At the r²SCAN level, tetragonal HfTiSi$_{2}$As$_{2}$ in P4mm shows a density of states at the Fermi level of 0.31 per eV per atom.

According to HSE06, Cs3Tl3CrBr8 in C2/m has a magnitude of the largest Cr magnetic moment within atomic spheres of 3.61 μ_B.